First-principles data

We ran PBEsol on CdMgZn3O5 (P1) and found that its E$_{onset}$ (α = 10 μm⁻¹) is 2.454 eV, its optical reflectance for 589 nm light is 14.10 %, its n(589 nm) is 2.113, its k at 589 nm is 0.386, its n(193 nm) is 2.017 and its k at 193 nm is 0.596. When a neutral Ga-on-Mg antisite (13-fold site) in Mg6CuGa2 (P-62m) (27-atom cell, from the pure elements) is calculated with PBEsol, the ΔE$_{f}$ is 0.22 eV. We ran rVV10 on a neutral interstitial hydrogen atom (H$_{i}$) in Ge$_{5}$Te$_{6}$ (C2/m, monoclinic) (33 atoms per supercell) and found that its maximum atomic displacement in the host lattice is 0.573 Å. We ran HSE06 on the (10$\bar{1}$0) surface plane of MgSSeZn (P6$_{3}$mc, hexagonal) (6.9 Å thick) and found that its mean nearest-neighbour (NN) spacing is 2.341 Å, its height difference between the highest and lowest nuclei in the film is 6.623 Å and its min. internuclear distance is 2.213 Å. When a zinc atom occupying an indium lattice site (Zn$_{In}$) in Ni$_{3}$InSnS$_{2}$ (nickel indium tin sulfide) (R$\bar{3}$m, rhombohedral) (site fraction 1/4) is calculated with HSE03, the density of states within about 0.4 eV of the Fermi energy is 0.310 states/eV per atom. We ran PBEsol on the Ca-Mg-Y compound Ca$_{2}$Mg$_{5}$Y (I4/mmm, tetragonal) and found that its C$_{33}$ is 40.73 GPa, its C$_{44}$ is 30.85 GPa, its Poisson's ratio (Voigt–Reuss–Hill average) is 0.272, its longitudinal wave velocity of the polycrystalline aggregate is 5.006 km s⁻¹, its v$_{t}$ (polycrystal) is 2.800 km s⁻¹ and its θ$_{D}$ from elastic constants is 309.2 K. When a neutral tellurium-on-selenium antisite defect (Te$_{Se}$) (site 3 of 3) in Pb$_{7}$S$_{3}$Se$_{3}$Te (P1, triclinic) (28 atoms per supercell) is calculated with r2SCAN, the calculated largest spacing between adjacent energy levels near the Fermi level is 0.708 eV and the calculated gap between the highest occupied and lowest unoccupied levels is 0.708 eV. We ran LDA on the Ru-Au compound Ru$_{4}$Au$_{5}$ (I4/mmm, tetragonal) and found that its density of states within about 0.4 eV of the Fermi energy is 1.057 states/eV per atom. When the (100) surface of Cs2SnBrI3 (Immm) (14.4 Å film) is calculated with HISS (remark: doubtful: it includes the strain energy of another functional's geometry), the surface energy σ is 0.10 J/m2. When an arsenic atom occupying an oxygen lattice site (As$_{O}$) (next to 2 Ge and 1 Pd) in a sheet of GeO$_{6}$Pd$_{2}$ (site fraction 1/30) is calculated with HSE06 (remark: doubtful), the electron affinity is 6.10 eV. When CsAuF$_{6}$ (cesium gold fluoride) (R$\bar{3}$m, rhombohedral) is calculated with PBEsol, the average volume per atom is 18.8 A^3/atom. We ran r2SCAN on a neutral hafnium vacancy (V$_{Hf}$) in Cs$_{2}$Ag$_{2}$HfSe$_{4}$ (cesium silver hafnium selenide) (C222, orthorhombic) (36-atom cell, μ$_{i}$ = μ$_{i}$(pure element)) and found that its ΔE$_{f}$ is 7.12 eV. When a neutral palladium vacancy (V$_{Pd}$) in Bi-Pd compound Bi$_{2}$Pd (Fm$\bar{3}$m, cubic) (supercell of 24 atoms, under palladium-rich conditions) is calculated with optB88-vdW, the ΔE$_{f}$ is 0.83 eV. When Ba$_{3}$Hf$_{2}$MnO$_{9}$ (barium hafnium manganese oxide) (P$\bar{3}$m1, trigonal) is calculated with BLYP, the max. atomic spin moment m$_{s}$ is 2.660 μB. When the (110) surface plane of Hf-Cu-Zn compound Hf$_{4}$CuZn$_{3}$ (P4/mmm, tetragonal) (9.1 Å thick) is calculated with BEEF-vdW, the calculated band gap is 0.00 eV. When AlIn$_{5}$PSb$_{5}$ (P1, triclinic) is calculated with HISS, the calculated largest spacing between adjacent energy levels near the Fermi level is 0.689 eV and the calculated gap between the highest occupied and lowest unoccupied levels is 0.689 eV. When Ca$_{3}$Ir$_{2}$B (calcium iridium boride) (C2/c, monoclinic) is calculated with MACE-MPA-0 (machine-learned potential) (remark: without LO-TO splitting), the highest optical phonon frequency at Γ is 768 cm⁻¹. When the Mn-Fe-Co compound MnFeCo$_{5}$ (P2/m, monoclinic) is calculated with PBEsol (remark: doubtful), the formation enthalpy is 0.03 eV atom⁻¹. When the (100) surface of RbNaSe (P4/nmm) (4.8 Å film) is calculated with HSE06, the surface energy σ is 0.26 J/m2. We ran r2SCAN on a neutral Mg vacancy in MgSc5Pt4 (P4/mmm) (40-atom cell, from the pure elements) (remark: doubtful) and found that its ΔE$_{f}$ is 1.24 eV. When the (10$\bar{1}$0) surface plane of Ag$_{3}$AuSe$_{2}$ (silver gold selenide) (R32, rhombohedral) (4.2 Å thick) is calculated with PBEsol, the surface energy σ is 0.23 J/m2. We ran SCAN+rVV10 on the Mg-Ti-Pd-Zn compound MgTi$_{2}$Pd$_{4}$Zn (R$\bar{3}$m, rhombohedral) and found that its density of states within about 0.4 eV of the Fermi energy is 0.728 states/eV per atom. We ran r2SCAN on Se$_{3}$SiY$_{4}$ (I4/mmm, tetragonal) and found that its average volume per atom is 24.3 A^3/atom. We ran PBEsol on GeH$_{3}$K (P2$_{1}$/m, monoclinic) and found that its θ$_{D}$ from elastic constants is 245.0 K. When a neutral lanthanum-on-calcium antisite defect (La$_{Ca}$) in Ca-La-Pt compound CaLa$_{3}$Pt$_{2}$ (Pmc2$_{1}$, orthorhombic) (24-atom cell, μ$_{i}$ = μ$_{i}$(pure element)) is calculated with HSE06 (remark: doubtful: it includes the strain energy of another functional's geometry), the ΔE$_{f}$ is -0.21 eV. We ran HSE06 on a nickel atom occupying an iridium lattice site (Ni$_{Ir}$) in a sheet of FIrS (site fraction 1/12) and found that its calculated largest spacing between adjacent energy levels near the Fermi level is 1.834 eV, its total spin magnetic moment of the cell is 1 μB and its max. atomic spin moment m$_{s}$ is 1.444 μB. We ran SevenNet-0 (machine-learned potential) on Sn substituting for Se (next to 1 Ti and 2 Zr) in ZrTiSe4 (P2/m) (1 in 16) (remark: doubtful: it includes the strain energy of another functional's geometry) and found that its energy of substitution is 1.56 eV. When a neutral palladium vacancy (Vac$_{Pd}$) in VPdS$_{2}$ (vanadium palladium sulfide) (P$\bar{6}$m2, hexagonal) (36-atom cell, μ$_{i}$ = μ$_{i}$(pure element)) is calculated with r²SCAN+SOC (remark: doubtful: it includes the strain energy of another functional's geometry), the ΔE$_{f}$ is 0.96 eV. We ran HSEsol on a film, in (001) orientation, of Cr-Al compound CrAl$_{12}$ (ca. 8 Å thick) (remark: doubtful) and found that its density of states within about 0.2 eV of the Fermi energy is 0.311 states/eV per atom. We ran AM05 on the (110) surface of WCr5 (C2/m) (11.0 Å film) (remark: doubtful: it includes the strain energy of another functional's geometry) and found that its surface energy σ is 3.89 J/m2. When a neutral zirconium vacancy (V$_{Zr}$) (17-fold site) in NSi$_{3}$Zr$_{5}$ (P$\bar{3}$1m, trigonal) (54-atom cell, μ$_{i}$ = μ$_{i}$(pure element)) is calculated with r2SCAN, the ΔE$_{f}$ is 4.52 eV. We ran AM05 on NbO$_{8}$ScSi$_{2}$ (I$\bar{4}$, tetragonal) and found that its calculated largest spacing between adjacent energy levels near the Fermi level is 2.780 eV and its calculated gap between the highest occupied and lowest unoccupied levels is 2.780 eV.